With DFT-r2SCAN, we obtain for BiTi8O7 in Cmmm (remark: the magnetic order is undecided) a net moment of 0.00 μB/atom.

With a fit to the RPA's screening (on r2SCAN's bands), we obtain for aluminum selenate (Al2(SeO4)3) in R-3, No. 148 an inverse range of the screening of 1.37 Å⁻¹.

With DFT-r2SCAN, we obtain for Rb2InGe4As7 in Cm (remark: without scattering by electrons) a mean lattice thermal conductivity with one isotope of each element at 300 K by the Boltzmann equation in r2SCAN of 1.35 W/(m K).

Calculations on Sr5ZrTi4O15 in R-3m, No. 166 with r2SCAN+rVV10 yield a volume of 12.3 Å³/atom.

With r2SCAN+rVV10, we obtain for N2S3O in P212121, No. 19 a shear modulus of 5 GPa and a Young's modulus of 14 GPa.

Calculations on the (112) surface of YCu2Ge2 in I4/mmm with DFT-PBEsol yield a surface energy of 1.37 J/m2.

With DFT-r2SCAN, we obtain for the (10-11) GaGeO3 surface in P-31m, No. 162 a surface energy of 1.09 J/m2.

With phonons alone in r2SCAN, at 300 K, we obtain for CaPdGa in Pnma, No. 62 a mean free path of electrons at 300 K in r2SCAN, with any correction for spin-orbit coupling of 4.5 nm and a phonon-limited resistivity at 300 K in r2SCAN, with any correction for spin-orbit coupling of 35.78 μΩ cm.

With r2SCAN+rVV10, we obtain for BiScS2 in R-3m, No. 166 an energy of formation of -1.43 eV/atom.

Calculations on the (110) TaZnAl surface in Cmcm, No. 63 with DFT-r2SCAN yield a work function of 4.60 eV.

With DFT-HSE06, we obtain for Cu2ZnSiSe2S2 in P1 a calculated band gap of 2.41 eV.

With r2SCAN+rVV10, we obtain for K5ThF9 in Cmc21, No. 36 a shear modulus of 17 GPa and a Young's modulus of 44 GPa.